Simulation summary

Compound	Space group	Theory	Result
wurtzite BeSe	-	r2SCAN+rVV10	ΔHf -0.94 eV atom⁻¹
Nb₄Te₃Br₅(001) slab	P1, triclinic	r2SCAN+D4	γ_surf 0.11 J/m2
Zn₅SbO₇F	Pmn2₁, orthorhombic	HSE06 hybrid DFT	computed band gap Eg 3.18 eV
NaBaAgSiO4	P213	r2SCAN meta-GGA	volume per atom 15.7 Å^3/atom